SrMo₂O₅ [P2/m] by r2SCAN -> mass density 6.34 g/cm^3, energy relative to competing phases 63 meV per atom, cohesive energy 5.85 eV/atom, total density of states (TDOS) at E_F 0.26 per eV per atom
NiCuAuSe [Cmcm] by r2SCAN+rVV10 -> mass density 9.59 g/cm^3, energy relative to competing phases 205 meV per atom, cohesive energy 3.89 eV/atom, total density of states (TDOS) at E_F 0.38 per eV per atom
Ag2Zn2O5 [Pna21] by r2SCAN -> mass density 6.75 g/cm^3, energy relative to competing phases 89 meV per atom, cohesive energy 3.25 eV/atom
CoInTeO₅ [P2₁/c] by r2SCAN+U+rVV10 -> mass density 5.91 g/cm^3, energy relative to competing phases 131 meV per atom
La₃V₄O₁₂ [I4/mmm] by r2SCAN -> mass density 5.96 g/cm^3, energy relative to competing phases 47 meV per atom, cohesive energy 6.56 eV/atom, total density of states (TDOS) at E_F 0.09 per eV per atom
Au₂HgAs₂ [Cmcm] by r2SCAN+rVV10 -> mass density 10.27 g/cm^3, cohesive energy 2.89 eV/atom
Gd2RuO5 [P21/c] by r2SCAN -> mass density 8.55 g/cm^3, energy relative to competing phases 72 meV per atom, cohesive energy 6.32 eV/atom, total density of states (TDOS) at E_F 0.21 per eV per atom
Cr₄BO₈ [Pnma] by r2SCAN+U -> mass density 4.78 g/cm^3, energy relative to competing phases 10 meV per atom, total density of states (TDOS) at E_F 0.29 per eV per atom
NaLi₃Hg₂O₄ [Pm] by r2SCAN -> mass density 5.94 g/cm^3, energy relative to competing phases 39 meV per atom, cohesive energy 3.18 eV/atom
Zr₃Ti₂Mn₃ [R3̄m] by r2SCAN -> mass density 6.22 g/cm^3, energy relative to competing phases 30 meV per atom, cohesive energy 4.58 eV/atom, total density of states (TDOS) at E_F 0.81 per eV per atom
GaMo₃N₅ [P31m] by r2SCAN -> mass density 7.29 g/cm^3, energy relative to competing phases 113 meV per atom, cohesive energy 5.32 eV/atom, total density of states (TDOS) at E_F 0.15 per eV per atom
RuNb3O10 [I4/mmm] by r2SCAN -> mass density 4.64 g/cm^3, energy relative to competing phases 55 meV per atom, cohesive energy 6.23 eV/atom
CaIn₂TiO₆ [Pnma] by r2SCAN -> mass density 5.57 g/cm^3, energy relative to competing phases 112 meV per atom, cohesive energy 5.40 eV/atom
BaAg [Cmcm] by r2SCAN -> mass density 5.59 g/cm^3, cohesive energy 2.71 eV/atom, total density of states (TDOS) at E_F 0.753 per eV per atom [experiment: BaAg (FeB type, Pnma): density = 5.68 g/cm³ (X-ray diffraction)]
MnOs [Pm3̄m] by r2SCAN -> mass density 15.13 g/cm^3, cohesive energy 5.73 eV/atom, total density of states (TDOS) at E_F 0.436 per eV per atom
Ba₂ScCrN₄ [Pca2₁] by r2SCAN -> mass density 5.22 g/cm^3, energy relative to competing phases 242 meV per atom, cohesive energy 4.93 eV/atom, total density of states (TDOS) at E_F 0.26 per eV per atom